With r2SCAN, we obtain for diffusion of the pair of substitutional Si and a vacancy on Ta sites along the (0001) twin boundary in WC-type TaN (remark: not checked against measurements; not relaxed in its magnetic state) a defect segregation energy with respect to bulk TaN (negative = bound) of -1.00 eV.